Ba4SrO5 [I4/m] was studied in r2SCAN, where its electron density of states mass equals 1.1 m_e, its effective density of conduction states at 300 K equals 2.9e+19 per cm³, its distance to the next conduction band equals 0.61 eV, its hole mass equals 1.0 m_e, its hole density of states mass equals 2.4 m_e and its effective density of valence states at 300 K equals 9.5e+19 per cm³.
Within r2SCAN+rVV10, ordered Cs0.5Li0.5CuI2 [I222] is found to have an electron effective mass of 0.63 electron masses.
Ra2PbThO6 [R-3] was studied in HSE06, where its calculated band gap equals 3.66 eV.
CaPaTaS6 [P-31c] was studied in r2SCAN+rVV10, where its hole mass (in the ab plane) equals 4.4 m_e and its hole mass (along c) equals 1.1 m_e.
Within r2SCAN, YCrB4 [Pbam] is found to have a reflectance (450 nm) of 47 %, a reflectance (550 nm) of 48 %, a reflectance (633 nm) of 49 % and a reflectance (650 nm) of 49 %.
Within r2SCAN, YZrAl2 [Pmmm] is found to have an absorption of a small sphere in water (400 to 700 nm) of 15 μm²/μm³ and an absorption of a small sphere in water (700 to 1350 nm) of 6.0 μm²/μm³.
Within r2SCAN, CaF2 [P-62m] is found to have a bulk over shear modulus of 2.09, a longitudinal sound speed of 6.72 km/s, a transverse sound speed of 3.64 km/s, a mean sound speed of 4.06 km/s, a Debye temperature of 526 K and a minimum lattice thermal conductivity of 1.5 W/(m K). Measurements on CaF2 (Fm-3m) find a Debye temperature of 470 K (calorimetric, fit at T near theta/2). Measurements on CaF2 (fluorite, Fm-3m) find a longitudinal speed of sound of 6.655 km/s (298 K, Hill average of single-crystal constants, pulse ultrasonic) and a transverse speed of sound of 3.664 km/s (298 K, Hill average of single-crystal constants, pulse ultrasonic).
Within r2SCAN, BaZnIn2Al [I-4m2] is found to have a states at the Fermi level of 0.36 per eV per atom.
Within r2SCAN, Ag3IF3 [C2/m] is found to have a width of hyperbolic range of 1.21 eV and a mean interband ε2 from 800 to 2500 nm of 4.8.
Within HSE06, RbLiMoO4 [Cc] is found to have a calculated least direct gap of 6.16 eV and a calculated band gap with spin-orbit coupling of 6.13 eV.
Within r2SCAN+rVV10, C10H8N2O4S [P-1] is found to have an electrons per atom (filled shells, C 2p) of 2.7, a band centre from the valence band top (filled shells, C 2p) of -4.70 eV, an electrons per atom (filled shells, H 1s) of 0.7, a band centre from the valence band top (filled shells, H 1s) of -5.98 eV, an electrons per atom (filled shells, O 2p) of 4.5 and a band centre from the valence band top (filled shells, O 2p) of -2.76 eV.
GaTa4Te6Se2 [Imm2] was studied in r2SCAN+rVV10, where its electron density of states mass equals 1.0 m_e, its effective density of conduction states at 300 K equals 2.5e+19 per cm³, its distance to the next conduction band of its spin equals 0.26 eV, its distance to the conduction bottom of the other spin equals 0.02 eV, its hole mass equals 2.9 m_e and its hole density of states mass equals 2.9 m_e.
Within r2SCAN+rVV10, (C4H4N2)(C6H2O4Cl2) [P-1] is found to have a quadrupole coupling size (Cl) of 71.4 MHz and a highest NQR line (Cl) of 35.8 MHz.
Within r2SCAN, TiNiCu [Pnma] is found to have a formation energy of -0.31 eV per atom.
NbV5Rh2 [P-4m2] was studied in r2SCAN, where its mean interband ε2 from 800 to 2500 nm equals 71.
ScC [Pnma] was studied in r2SCAN, where its field gradient Vzz (C) equals 1.20 ×10²¹ V/m² and its field gradient's asymmetry (C) equals 0.28.